Crystal & System & Functional & Remark & Result \\
\hline
gas-phase ligand-transfer reaction leading from ZrF4 + Al(N(CH3)2)3 to Zr(N(CH3)2)F3 + Al(N(CH3)2)2F & - & ωB97X-D3(BJ) & - & bond length r(Zr–F) (reactant 1, reacting bond) 1.90 Å; Zr–F Mayer bond order in the first reactant (reacting bond) 0.92; q(Zr) (Hirshfeld, reactant 1) 1.06 e; R_Al–N (reacting bond in reactant 2) 1.78 Å; Mayer bond order in reactant 2 of the Al–N bond involved in the reaction 1.11; Hirshfeld charge of the aluminum atom in the second reactant 0.58 e \\
O-deficient orthorhombic Pca2_1 ZrO2 with uncompensated vacancies on 1.56% of the O sites & (111) film at +2% biaxial strain, Zr32O63 cell, uniform polarization reversal through the tetragonal structure & r2SCAN+rVV10 & not checked against measurements & barrier height for polarization switching 30.3 meV per formula unit; energy of the switched state referenced to the as-built state, dopants staying on the same sites 2.2 meV per formula unit; spontaneous polarization Ps (half the switched charge along c) 48.6 μC/cm2; out-of-plane spontaneous polarisation 27.7 μC/cm2 \\
Y-V co-doped m-ZrO2 (P21/c), 6.25 cat% Y and 6.25 cat% V & stress-free, one quasi-random Zr28Y2V2O64 cell & DFT-LDA & not checked against measurements & tr(ε∞)/3 5.52 \\
bare (101) surface of anatase TiO2 & reaction SiH(NMe2)3 → SiH(NMe2)2* + NMe2* (dissociative adsorption), 1.16 nm² cell & rev-vdW-DF2//r2SCAN+rVV10 & not checked against measurements & E_ads before reaction (negative = bound) -1.25 eV; reaction energy ΔE (separated reactants → product) -1.24 eV; ΔE from the isolated reactants to the product at the lowest-energy site found -1.68 eV \\
adsorbate-free Sc2O3(111) (bixbyite) & reaction Sc* + NbCl5(g) → [1 Nb in Sc's place, with 2 Cl adsorbed]* + ScCl3(g) at a top Sc atom (originally bonded to 5 O), 1.67 nm² cell & rev-vdW-DF2//r2SCAN+rVV10 & not checked against measurements & conversion reaction energy -2.92 eV \\
amorphous In-Ga-Zn oxide (In:Ga:Zn = 3:2:1) & O atom (bonded to 3 In and 1 Ga; 3.40 Å from the defect) at interstitial H (charge +1; as a hydroxyl; nearest metals Ga at 2.4 Å, Ga at 2.6 Å, Ga at 2.6 Å, In at 2.6 Å and In at 2.9 Å) & r²SCAN & such values missed their lab check; a learned potential made the glass & C_Q (e²qQ/h) of ¹⁷O 2.30 MHz; EFG asymmetry parameter η 0.88 \\
pristine molybdenum (110) substrate & surface Mo atom (bonded to 10 Mo, and to Ni of the adsorbate; level with the adsorbate-free surface's top heavy atom) beside intact adsorbed NiCp2, coverage 0.89 per nm² & r2SCAN on r2SCAN+rVV10 geometries & partly dissociated, with a bond stretched by over 18%; at best metastable, as a reacted form is lower & initial-state Bader charge of Mo (no core hole) 0.04 e; q_Bader(Mo) with the core hole (hole charge included) -0.41 e \\
amorphous 3:1:1 indium-gallium-zinc oxide & In atom (bonded to 6 O; 2.71 Å from the defect) at an O vacancy holding two H (charge +2; as one H on metal and a hydroxyl; the missing O was bonded to 4 In; nearest metals In at 2.1 Å, In at 2.5 Å, In at 2.6 Å, In at 3.1 Å and In at 3.7 Å) & HSE06 on r2SCAN geometries & such values missed their lab check, which had only other elements; a learned potential made the glass; the sign means little, as η is near 1 & ¹¹⁵In quadrupole coupling C_Q (eQV_zz/h) 228 MHz \\
cyclo-CH(SiI3)CHCHCHCH/Ti5Si3(0001) (Si/Ti termination) & - & rev-vdW-DF2 & the program warned about an electronic state; some starts fell apart, so it may be short-lived & shortest C–Ti bond length between adsorbate and surface 2.12 Å; shortest H–Ti bond length between adsorbate and surface 1.97 Å; shortest C–Si bond length between adsorbate and surface 2.31 Å; longest I-Si bond length in the adsorbate 2.46 Å; length of the Si–C bond in the adsorbed state 1.91 Å; length of the C–H bond in the adsorbed state 1.15 Å \\
amorphous 2:3:1 indium-gallium-zinc oxide & O atom (neighbours Ga at 1.96 Å (which has 4 O), Ga at 2.02 Å (5 O), In at 2.19 Å (6 O), In at 2.35 Å (6 O)), defect-free, quenched sample 3, 1 eV broadening, energy scale calibrated to ZnO's measured peak & r2SCAN with a full core hole & such values missed their lab check; a learned potential made the glass & O K-edge absorption threshold (taken at a cross-section of 0.25 Mb) 532.25 eV; centroid energy of the O K-edge absorption spectrum between 528 and 548 eV 538.26 eV; O K-edge XAS peak position (1st of 2 peaks) 533.9 eV; absorption peak position E_peak at the O K edge (peak 2 of 2) 539.2 eV \\
Na-Al co-doped h-BN-like ZnO (4.17% Na, 4.17% Al of cation sites), constrained to be planar & stress-free, one quasi-random Zn44Na2Al2O48 cell & DFT-LDA & not checked against measurements & a-axis length 3.378 Å; lattice constant c 4.399 Å \\
amorphous 1:2:1 indium-gallium-zinc oxide & O atom (bonded to 1 In, 1 Ga and 1 Zn; 3.66 Å from the defect) at interstitial H (charge -1; as a hydroxyl; nearest metals Ga at 2.4 Å, Zn at 2.6 Å, In at 3.0 Å, Ga at 3.1 Å and Ga at 3.5 Å) & r²SCAN & not checked against measurements; a learned potential made the glass; it may ionize in a larger cell; metals trap two of the electrons, and in HSE06 such forms are almost never as stable as charge +1; without the cell's charged background, about 0.2 eV higher per unit of positive charge; with the core hole its sign may differ & initial-state ΔBE(O 1s) vs. the O mean in the defect-free film -0.36 eV; ΔEB(O 1s, initial state) with respect to the same site in the defect-free cell 0.01 eV \\